Computed values

DFT (PBE) run on MoAs, thin (001)-oriented layer, about 10 Å thick finished: vacuum work function = 3.5 eV
r2SCAN+rVV10 run on monoclinic SnHfS2Se2 (P2/m), 2D sheet, 1 layer finished: vacuum work function = 6.2 eV
WC run on trigonal Zr2HfN3 (10-10) surface (P-3m1), 11.1 Å film finished: vacuum work function = 3.4 eV
DFT (PBEsol) run on Ta4SeS (P4mm), (110) surface, 9.4 Å film finished: vacuum work function = 4.1 eV
RPBE run on orthorhombic MoWGeSi3 (010) surface (Amm2), 4.6 Å film finished: vacuum work function = 4.2 eV
HSE06 hybrid DFT run on TiSe, thin (100)-oriented layer, about 10 Å thick, with S for the outermost Se (remark: doubtful: this k-mesh is coarse for a metal) finished: vacuum work function = 4.7 eV
DFT (PBE) run on NiGe, thin (001)-oriented layer, about 9 Å thick finished: vacuum work function = 4.5 eV
DFT (PBE) run on hcp Hf (11-20) surface, 6.4 Å film finished: vacuum work function = 3.2 eV [expt.: Hf (P63/mmc): work function = 3.9 eV (commercially pure, 0.2-3% Zr)]
DFT-LDA run on TiMoC (P3m1), (11-20) surface, 4.5 Å film finished: vacuum work function = 3.8 eV
DFT (PBEsol) run on hexagonal MoZrN2 (11-20) surface (P-6m2), 5.9 Å film finished: vacuum work function = 3.8 eV
HSEsol run on MoWTe4, 2D sheet (remark: doubtful: this k-mesh is coarse for a metal) finished: vacuum work function = 4.7 eV
DFT (PBE) run on monoclinic AlSc4N5 (100) surface (C2/m), 18.2 Å film finished: vacuum work function = 3.2 eV
DFT (PBEsol) run on Co3Ge2 (P-6m2), (11-20) surface, 3.9 Å film finished: vacuum work function = 4.8 eV
r2SCAN meta-GGA run on TiSSe, 2D sheet finished: vacuum work function = 5.5 eV
PBE+D3(BJ) run on monoclinic MoHfW2S4Se4 (Pm), 2D sheet, 2 layers (remark: doubtful) finished: vacuum work function = 5.6 eV
DFT-LDA run on Td-IrTaTe4, 2D sheet, 1 layer finished: vacuum work function = 4.5 eV